- rhombohedral In$_{2}$BiSe [R$\bar{3}$m]: DFT-PBEsol min. optical phonon freq. at Γ (imag. as negative) 77.31 cm⁻¹
- orthorhombic Sc$_{2}$Ni$_{2}$Si [Immm]: HSE12s atomic volume 15.2 Å3/atom